Computed values

BiAgOSe [Pca21, no. 29] by r2SCAN shifted to the HSE06 gap with spin–orbit coupling → calculated absorption onset relative to the band gap 0.41 eV, threshold energy for direct absorption of 10 per micrometer 1.90 eV, optical absorption coefficient for vertical transitions at a wavelength of 589 nm 14 per μm, theoretical maximum power conversion efficiency of a 0.5 μm thick solar cell from direct absorption 21.9 %
InK4O3 [P-1, no. 2] by r2SCAN shifted to the HSE06 gap → calculated absorption onset relative to the band gap 0.09 eV, threshold energy for direct absorption of 10 per micrometer 3.15 eV, optical absorption coefficient for vertical transitions at a wavelength of 589 nm 0.00 per μm, theoretical maximum power conversion efficiency of a 0.5 μm thick solar cell from direct absorption 7.8 %
AgCuZnSiTe4 [I-4] by r2SCAN+rVV10 shifted to the HSE06 gap → calculated absorption onset relative to the band gap 0.06 eV, threshold energy for direct absorption of 10 per micrometer 1.83 eV, optical absorption coefficient for vertical transitions at a wavelength of 589 nm 14 per μm, theoretical maximum power conversion efficiency of a 0.5 μm thick solar cell from direct absorption 28.8 %
Sr4GeTeI2 [P2/m, no. 10] by r2SCAN shifted to the HSE06 gap with spin–orbit coupling → calculated absorption onset relative to the band gap 0.10 eV, threshold energy for direct absorption of 10 per micrometer 1.72 eV, optical absorption coefficient for vertical transitions at a wavelength of 589 nm 16 per μm, theoretical maximum power conversion efficiency of a 0.5 μm thick solar cell from direct absorption 15.0 %